First-principles data

Crystal	Symmetry	Case	Functional	Result
Be2SiSe4	I-4	-	r2SCAN+rVV10	shear modulus 44 GPa; Young's modulus 106 GPa
Ta3LiN4	No. 51	(211) facet	r2SCAN	work function 4.1 eV
Fe24AsSe3S20	Cmm2	-	r2SCAN	density 3.98 g/cm³; states at Fermi level 0.23 per eV per atom
BiOS	No. 2	-	r2SCAN+rVV10	volume 20 Å³ per atom